DFT results

the lanthanum chromium phosphide LaCr2P2 [I4/mmm] was studied in rMS-RPBEl (remark: doubtful: it includes the strain energy of another functional's geometry), where its formation energy per atom equals -0.72 eV/atom. Within MACE-MPA-0 (machine-learned potential), the titanium gallium oxide TiGa3O6 [R3] is found to have a formation energy per atom of -2.22 eV/atom.